B2GP-PLYP-D3(BJ)//ωB97X-D3(BJ) gives the gas-phase dissociative electron attachment e⁻ + AlEtCl → AlCl⁻ + C2H5 (remark: not checked against measurements) a 0 K thermochemical threshold energy of 1.13 eV.
B2GP-PLYP-D3(BJ)//ωB97X-D3(BJ) predicts that the gas-phase ion-pair formation e⁻ + RhCp(PH3) → RhCp⁻ + PH3⁺ + e⁻ (remark: not checked against measurements; a ground state's spin is unsure) has a 0 K thermochemical threshold energy of 10.75 eV.
r²SCAN-D4//ωB97X-D3(BJ) gives the gas-phase dissociative ionization e⁻ + CO(OH)2 → HOCO⁺ + OH + 2 e⁻ (parent molecule: carbonic acid) a 0 K thermochemical threshold energy of 12.76 eV.
r²SCAN-D4//ωB97X-D3(BJ) gives the gas-phase dissociative ionization e⁻ + BMe3(PH3) → BMe3 + PH3⁺ + 2 e⁻ (remark: not checked against measurements) a 0 K thermochemical threshold energy of 9.76 eV.
B2GP-PLYP-D3(BJ)//ωB97X-D3(BJ) gives the gas-phase ion-pair dissociation e⁻ + TeO₂Cl₂ → TeO₂Cl⁺ (rearranged) + Cl⁻ + e⁻ (remark: not checked against measurements) a 0 K thermochemical threshold energy of 8.02 eV.
PBE0-D3(BJ)//ωB97X-D3(BJ) predicts that the gas-phase dissociative ionization e⁻ + TaFCl → TaCl + F⁺ + 2 e⁻ (remark: not checked against measurements; includes a large, rough spin-orbit shift; a ground state's spin is unsure) has a 0 K thermochemical threshold energy of 24.15 eV.
CCSD(T)//ωB97X-D3(BJ) gives MnOCl⁻ formation by electron attachment to gas-phase MnO₂Cl with loss of a neutral oxygen atom (remark: not checked against measurements; some of this molecule's thresholds have a large triples correction; a ground state's spin is unsure; spin-contaminated) a 0 K thermochemical threshold energy of 1.41 eV.
B2GP-PLYP-D3(BJ)//ωB97X-D3(BJ) predicts that dissociative electron attachment to gas-phase ZnCl₂(AsH₃) giving ZnCl(AsH₃)⁻ (a weakly bound complex of fragments) + Cl (remark: not checked against measurements) has a 0 K thermochemical threshold energy of 2.37 eV.